cubic Mo (molybdenum) (Im-3m), free-standing [110] NW (diameter 1.04 nm), 24 atoms per repeat / PBEsol on rescaled r2SCAN geometries / density of states at the Fermi level 0.843 states/(eV atom)
monoclinic ZrO2(-111), hydroxylated (4.5 bridging OH per nm²), reaction MoCl5 → MoCl4* + Cl* at a full inhibitor layer of butanethiol (bound by BuSH + OH* → C4H9S* + H2O; 3.0 per nm²), less one molecule per cell,, 1.33 nm² cell, gas at 10 Pa / transition-state theory on optB88-vdW//r2SCAN+rVV10 (remark: not checked against measurements; from a constrained structure, not a true saddle; the true top may be higher; with estimated vibrations) / log10 of the first-order rate constant for reaction of the adsorbed species, in s⁻¹, at 400 °C 4.5
amorphous In2O3, In atom (neighbours O at 2.08, 2.12, 2.14, 2.20, 2.30 and 2.35 Å; nearest metal In at 3.04 Å; 4.64 Å from the defect) at an O vacancy (charge +1; the missing O was bonded to 3 In; nearest metals In at 2.0 Å, In at 2.1 Å, In at 2.5 Å, In at 3.4 Å and In at 3.7 Å) / r2SCAN (remark: not checked against measurements; a learned potential made the glass; this method's Ga and In couplings were 30 to 70% too small in two measured radicals; the isotropic part lacks core polarization; this form is never the stable one in HSE06) / isotropic hyperfine constant A_iso of ¹¹⁵In 32.0 MHz / principal value of A(¹¹⁵In) with the smallest magnitude 31.5 MHz / ¹¹⁵In hyperfine interaction along the principal axis of second-strongest coupling 31.7 MHz / ¹¹⁵In hyperfine interaction along the principal axis of strongest coupling 32.7 MHz
CHCHC* fragmentation step giving CHC* + CH* on a CoSi(100) slab with an Co/Si mixed termination / rev-vdW-DF2 (remark: this method missed its lab check) / activation energy (Ea) relative to the adsorbed reactant state 1.80 eV
ordinary Si–Si bond in the vicinity of the Si(001)/Si4O5N2 interface, 1.0 Å into the Si from interface 1, total charge 0, reaction: among the atoms of Si-Si + HCl, a step that breaks Si-Si and Cl-H and forms Si-H, Si-Cl and Si-H / RPBE (remark: one path at one site in one model; not checked against measurements) / reaction energy, ΔE 0.61 eV
parallel InSe bilayer along the AbbA BccB → AbbA CaaC sliding path, at -1% biaxial strain, sites lettered from the bottom, anions in capitals / rev-vdW-DF2 (remark: the same calculation in r2SCAN+rVV10 missed its lab check; sensitive to the choice of valence shells) / shear domain-wall width w from the Frenkel-Kontorova (FK) model 3.49 nm
wurtzite AlN co-doped with Ca (16.7% of cation sites) and Ti (16.7% of cation sites), (0001) film at -2% biaxial strain, one quasi-random Al32Ca8Ti8N48 cell / r2SCAN (remark: not checked against measurements) / longitudinal bulk acoustic wave velocity along the c axis, open circuit 9.28 km/s
single gas-phase pair of neutral Rb and La atoms, lowest electronic state found, spin-unrestricted / scalar-relativistic r2SCAN / ⟨S²⟩ at 0.35 Å 0.00 / ⟨S²⟩ at 0.4 Å 2.01 / ⟨S²⟩ at 0.45 Å 2.01 / ⟨S²⟩ at 0.5 Å 2.01 / ⟨S²⟩ at 0.6 Å 6.01 / ⟨S²⟩ at 0.7 Å 2.01